compound & case & theory & remark & C_Q (e²qQ/h) of ¹¹⁵In [MHz] \\
\hline
InGaZnO$_4$ (amorphous, low density, 5.24 g/cm³) & In atom (bonded to 5 O at 2.08 to 2.31 Å), quenched sample no. 6, free of defects & HSE06 on r²SCAN geometries & such values missed their lab check, which had only other elements; a learned potential made the glass & 366 \\